| crystal | space group | case | theory | result |
|---|---|---|---|---|
| SrPdSb | I41md | neutral Sb vacancy, 30-atom cell | SG4 | density of states N(E) averaged over approximately EF ± 0.4 eV 0.478 states/eV per atom |
| Au6Si | P4/mmm, no. 123 | neutral N interstitial, supercell size: 28 atoms | TM | density of states N(E) averaged over approximately EF ± 0.4 eV 0.308 states/eV per atom |
| FePt2Ni5 | Cmmm, no. 65 | - | r²SCAN | density of states N(E) averaged over approximately EF ± 0.4 eV 0.907 states/eV per atom; spin polarization near the Fermi level -64.80 %; maximum local spin moment 3.228 Bohr magnetons |
| HfPtNi4 | F-43m, no. 216 | Au dopant on a Pt site, substitution level 1/4 | HSE06 | density of states N(E) averaged over approximately EF ± 0.4 eV 0.541 states/eV per atom |